Relaxed structures from a DFT study of these cases:
- an O dangling bond (backed by two Al) with F in place of the O near the interface of amorphous Al2O3 on monolayer MoS2
- an O dangling bond (backed by two Al) near the interface of amorphous Al2O3 on monolayer MoS2

They can include metastable forms and reference structures, such as a clean host or a free molecule. Learned potentials proposed many of the starting structures, and made any amorphous part.

A periodic cell (Al60FH7Mo16O93S32), relaxed in r2SCAN+rVV10:
209
Lattice="12.6898 0 0 0 10.9897 0 0 0 19.6064" pbc="T T T"
S 3.72 1.577 1.53
S 6.89 1.579 1.535
S 10.057 1.58 1.541
S 5.302 4.321 1.532
S 8.475 4.324 1.53
S 11.656 4.322 1.522
S 0.552 7.074 1.502
S 3.73 7.067 1.522
S 6.889 7.071 1.536
S 10.052 7.082 1.522
S 2.153 9.811 1.53
S 5.309 9.819 1.533
S 8.474 9.824 1.532
S 11.625 9.82 1.538
S 0.521 1.58 1.603
S 2.127 4.319 1.552
Mo 2.14 0.657 3.09
Mo 5.304 0.662 3.091
Mo 8.472 0.662 3.095
Mo 11.633 0.652 3.107
Mo 0.542 3.426 3.119
Mo 3.719 3.406 3.097
Mo 6.89 3.41 3.094
Mo 10.066 3.419 3.09
Mo 5.304 6.148 3.092
Mo 2.136 6.162 3.076
Mo 8.478 6.154 3.086
Mo 11.653 6.166 3.063
Mo 0.539 8.901 3.063
Mo 3.732 8.891 3.089
Mo 6.896 8.906 3.092
Mo 10.056 8.908 3.096
S 3.718 1.57 4.645
S 10.058 1.587 4.65
S 11.645 4.364 4.629
S 0.546 7.077 4.628
S 3.718 7.063 4.648
S 6.892 7.071 4.646
S 10.07 7.072 4.636
S 2.125 9.792 4.607
S 11.654 9.807 4.649
S 0.543 1.574 4.66
S 6.886 1.579 4.655
S 2.138 4.347 4.655
S 5.303 4.319 4.655
S 8.48 4.326 4.652
S 5.307 9.82 4.65
S 8.475 9.821 4.659
H 1.898 10.666 6.575
H 8.258 7.036 6.75
H 8.954 2.119 7.075
H 3.171 2.343 7.303
O 11.349 3.536 7.322
O 2.203 2.655 7.354
O 2.214 10.935 7.451
O 11.635 6.596 7.666
O 8.472 6.918 7.689
O 10.504 9.16 7.652
O 12.284 0.67 7.838
O 9.368 1.719 7.846
O 4.673 2.065 7.785
O 0.705 8.924 7.863
O 6.614 4.572 7.996
Al 11.169 2.05 8.139
O 3.823 4.811 8.102
Al 11.987 4.909 8.109
O 1.053 5.365 8.055
Al 10.199 7.551 8.147
Al 1.286 1.344 8.229
Al 11.945 9.895 8.22
Al 0.738 7.167 8.283
O 2.69 7.605 8.307
Al 5.216 3.63 8.401
O 4.481 9.931 8.429
Al 2.17 4.074 8.472
Al 2.471 9.409 8.461
Al 7.081 6.097 8.584
O 5.571 7.158 8.572
Al 5.112 0.644 8.704
Al 3.912 6.438 8.759
O 6.779 1.144 9.146
O 0.484 2.8 9.217
Al 8.501 1.477 9.398
Al 5.457 8.752 9.352
O 2.324 1.125 9.662
O 11.562 4.845 9.847
O 10.084 7.18 9.845
O 10.83 1.974 9.907
O 0.21 7.332 9.996
O 11.963 9.928 10.013
O 9.32 0.097 10.125
O 5.236 3.431 10.203
O 2.617 3.793 10.161
O 6.81 9.419 10.197
O 2.114 9.67 10.239
O 7.562 6.204 10.289
O 4.819 0.567 10.519
O 3.662 6.196 10.524
Al 1.607 2.423 10.65
O 8.004 2.606 10.681
Al 11.772 3.291 10.666
Al 11.506 6.412 10.733
Al 11.174 0.342 10.794
Al 6.178 1.965 10.871
O 4.6 8.599 10.883
Al 0.532 8.871 10.9
Al 3.079 0.164 10.956
Al 8.17 10.153 11.012
Al 3.976 4.494 11.117
Al 8.909 7.139 11.247
O 0.105 0.967 11.381
Al 3.366 7.594 11.633
O 9.133 8.851 11.657
Al 5.578 10.007 11.717
O 0.483 3.279 11.838
Al 6.831 5.633 11.782
O 7.033 0.227 11.982
O 10.552 3.551 12.038
O 2.59 1.705 12.138
Al 8.841 3.134 12.111
O 10.207 6.248 12.084
O 1.701 7.961 12.154
O 5.309 5.009 12.296
O 12.537 5.726 12.262
O 11.986 8.432 12.308
O 3.861 10.368 12.426
O 10.578 10.892 12.483
O 5.847 2.336 12.635
O 2.85 4.432 12.654
O 7.717 4.355 12.7
O 7.735 6.842 12.71
Al 0.732 1.571 12.906
Al 10.439 9.155 12.856
Al 0.982 4.456 13.105
Al 10.941 4.968 13.091
Al 0.393 7.2 13.147
O 6.158 9.082 13.16
O 8.822 1.827 13.291
O 3.966 7.169 13.314
Al 7.048 1.307 13.623
Al 3.201 2.745 13.622
Al 6.079 3.884 13.706
O 1.392 0.065 13.777
Al 10.315 1.048 13.786
Al 3.126 10.862 13.887
Al 3.352 5.642 14.031
O 11.996 1.565 14.087
O 1.469 2.881 14.14
Al 8.144 5.806 14.093
O 1.508 5.923 14.167
Al 4.869 8.44 14.151
O 9.273 8.928 14.235
O 12.172 4.358 14.322
O 9.661 4.852 14.34
O 4.33 3.942 14.493
O 3.738 1.335 14.658
O 11.978 7.113 14.718
Al 7.416 9.224 14.661
O 6.855 2.678 14.831
O 6.592 5.329 14.807
O 6.911 10.976 14.798
O 3.646 9.538 14.944
O 11.7 9.732 14.883
Al 0.241 10.951 15.093
O 9.942 0.45 15.394
Al 12.597 2.831 15.402
O 6.01 8.283 15.464
Al 0.088 5.629 15.677
O 8.545 6.661 15.693
O 3.62 5.914 15.822
Al 9.919 9.695 15.755
Al 10.24 6.981 15.919
Al 9.923 4.314 16.042
Al 12.519 8.411 15.987
O 1.142 9.63 16.141
O 10.818 2.823 16.234
O 0.484 1.283 16.272
Al 4.412 4.382 16.265
Al 4.08 1.471 16.416
O 8.227 9.665 16.386
O 0.711 4.114 16.477
O 11.064 5.576 16.539
Al 2.861 9.564 16.527
Al 7.065 0.061 16.64
Al 7.017 2.795 16.596
Al 7.108 5.558 16.584
O 0.939 7.027 16.618
O 10.819 8.413 16.728
Al 9.888 1.441 16.833
O 3.369 3.05 16.831
O 8.345 4.179 16.782
O 5.738 1.366 16.892
O 5.915 4.151 17.044
O 8.163 1.476 17.141
Al 2.623 6.665 17.131
O 3.006 0.238 17.192
Al 5.576 8.125 17.163
O 3.639 8.177 17.322
Al 1.984 3.846 17.643
Al 1.352 0.799 17.712
O 6.36 6.715 17.655
O 5.95 9.832 17.671
F 10.689 0.531 18.004
O 2.622 5.328 18.213
H 5.438 10.264 18.365
O 1.533 2.386 18.567
H 12.343 10.653 18.734
O 0.618 10.668 18.77
H 1.055 2.376 19.418

A periodic cell (Al60FH7Mo16O93S32), relaxed in HSE06+D3(BJ):
209
Lattice="12.6898 0 0 0 10.9897 0 0 0 19.6064" pbc="T T T"
S 3.829 1.631 1.597
S 6.999 1.633 1.605
S 10.168 1.634 1.609
S 2.237 4.372 1.615
S 5.411 4.374 1.601
S 8.585 4.376 1.599
S 11.765 4.376 1.593
S 0.661 7.126 1.577
S 3.836 7.119 1.592
S 6.997 7.123 1.604
S 10.162 7.134 1.593
S 2.256 9.864 1.597
S 5.415 9.873 1.6
S 8.584 9.877 1.6
S 11.734 9.869 1.608
S 0.635 1.636 1.661
Mo 2.248 0.711 3.135
Mo 5.411 0.715 3.14
Mo 8.582 0.714 3.142
Mo 11.745 0.704 3.15
Mo 3.827 3.459 3.144
Mo 7 3.464 3.143
Mo 10.177 3.472 3.14
Mo 2.244 6.213 3.128
Mo 5.411 6.201 3.141
Mo 8.588 6.206 3.134
Mo 11.762 6.218 3.116
Mo 3.838 8.945 3.136
Mo 0.647 8.953 3.117
Mo 7.003 8.961 3.139
Mo 10.164 8.959 3.146
Mo 0.652 3.478 3.163
S 2.235 9.85 4.637
S 0.65 1.625 4.68
S 3.825 1.623 4.67
S 6.997 1.633 4.682
S 10.172 1.638 4.672
S 2.246 4.396 4.682
S 5.41 4.372 4.681
S 8.59 4.379 4.681
S 11.757 4.415 4.66
S 0.654 7.128 4.66
S 3.825 7.117 4.676
S 7.001 7.125 4.67
S 10.177 7.122 4.665
S 5.415 9.872 4.677
S 8.583 9.874 4.686
S 11.761 9.861 4.677
H 1.914 10.687 6.605
H 8.237 7.05 6.77
H 8.774 1.756 6.965
H 3.153 2.302 7.348
O 11.353 3.491 7.293
O 2.195 2.626 7.386
O 2.15 10.923 7.51
O 11.625 6.512 7.702
O 8.462 6.906 7.698
O 10.507 9.101 7.69
O 12.227 0.651 7.835
O 9.273 1.624 7.77
O 4.672 2.066 7.81
O 0.668 8.883 7.896
Al 11.047 1.998 8.034
O 6.607 4.58 7.996
O 3.841 4.827 8.071
O 1.048 5.332 8.065
Al 11.994 4.813 8.163
Al 10.202 7.489 8.163
Al 11.926 9.874 8.248
Al 1.214 1.349 8.265
Al 0.692 7.121 8.297
O 2.668 7.593 8.32
Al 5.224 3.632 8.407
Al 2.214 4.087 8.43
O 4.48 9.945 8.416
Al 2.407 9.385 8.482
Al 7.067 6.098 8.591
O 5.559 7.166 8.573
Al 5.127 0.642 8.712
Al 3.907 6.443 8.757
O 6.786 1.152 9.169
O 0.459 2.78 9.241
Al 5.417 8.758 9.347
Al 8.538 1.486 9.416
O 2.234 1.116 9.708
O 10.644 1.958 9.782
O 10.072 7.104 9.85
O 11.55 4.72 9.884
O 0.16 7.285 10.005
O 11.958 9.953 10.046
O 9.263 0.041 10.132
O 2.664 3.817 10.114
O 5.25 3.447 10.205
O 6.756 9.416 10.21
O 7.537 6.195 10.294
O 2.062 9.662 10.251
O 4.788 0.574 10.51
O 3.664 6.196 10.519
Al 1.65 2.509 10.635
O 7.998 2.591 10.7
Al 11.777 3.08 10.675
Al 11.479 6.298 10.72
Al 11.022 0.313 10.768
Al 3.053 0.157 10.94
Al 6.186 1.966 10.861
O 4.539 8.614 10.864
Al 0.484 8.821 10.9
Al 8.12 10.113 11.035
Al 3.994 4.506 11.114
Al 8.904 7.096 11.247
O 12.461 1.214 11.368
Al 3.329 7.59 11.617
O 9.113 8.811 11.639
Al 5.536 10.016 11.695
O 0.532 3.328 11.821
Al 6.823 5.619 11.785
O 6.999 0.216 11.98
O 2.53 1.7 12.118
Al 8.829 3.112 12.129
O 10.552 3.455 12.054
O 10.178 6.168 12.068
O 1.662 7.931 12.132
O 5.298 5.014 12.302
O 12.505 5.708 12.262
O 11.957 8.423 12.313
O 3.823 10.378 12.409
O 10.497 10.863 12.483
O 5.827 2.33 12.615
O 2.843 4.425 12.636
O 7.698 4.337 12.693
O 7.73 6.818 12.709
Al 0.651 1.63 12.862
Al 10.408 9.136 12.855
Al 0.967 4.468 13.104
Al 10.926 4.902 13.067
Al 0.351 7.18 13.127
O 6.118 9.077 13.126
O 8.783 1.807 13.305
O 3.929 7.172 13.292
Al 7.012 1.298 13.604
Al 3.152 2.745 13.606
O 1.307 0.075 13.681
Al 6.053 3.869 13.689
Al 10.277 1.03 13.781
Al 3.044 10.873 13.842
Al 3.335 5.636 14.004
O 11.952 1.558 14.083
O 1.43 2.883 14.125
Al 8.133 5.765 14.075
O 1.489 5.92 14.144
Al 4.817 8.461 14.11
O 9.221 8.913 14.211
O 12.152 4.347 14.313
O 9.643 4.805 14.316
O 4.302 3.925 14.47
O 3.672 1.328 14.628
Al 7.367 9.22 14.627
O 11.94 7.098 14.697
O 6.812 2.661 14.811
O 6.575 5.307 14.786
O 11.656 9.717 14.827
O 6.866 10.965 14.769
O 3.58 9.545 14.89
Al 0.183 10.96 15.03
O 9.932 0.434 15.4
Al 12.559 2.824 15.391
O 5.955 8.291 15.42
Al 0.053 5.619 15.658
O 8.54 6.62 15.665
Al 9.867 9.677 15.72
O 3.592 5.893 15.792
Al 10.226 6.965 15.879
Al 12.48 8.41 15.936
Al 9.89 4.307 16.023
O 1.096 9.634 16.078
O 0.452 1.268 16.236
O 10.781 2.818 16.218
Al 4.387 4.367 16.233
O 8.18 9.655 16.348
Al 4.039 1.46 16.378
O 0.677 4.106 16.458
O 11.036 5.564 16.518
Al 2.81 9.558 16.476
Al 7.021 0.052 16.602
Al 6.979 2.78 16.567
Al 7.079 5.538 16.554
O 0.906 7.029 16.577
O 10.784 8.408 16.683
Al 9.849 1.442 16.825
O 3.341 3.043 16.803
O 8.311 4.159 16.76
O 5.694 1.351 16.856
O 5.884 4.136 17.02
O 2.966 0.227 17.147
O 8.118 1.46 17.106
Al 2.586 6.652 17.085
Al 5.535 8.115 17.115
O 3.595 8.171 17.263
Al 1.957 3.838 17.611
O 6.325 6.71 17.598
O 5.915 9.813 17.642
Al 1.319 0.791 17.674
F 10.642 0.607 18.048
O 2.578 5.325 18.174
H 5.415 10.236 18.342
O 1.506 2.377 18.532
H 12.356 10.645 18.762
O 0.626 10.665 18.757
H 1.089 2.353 19.409
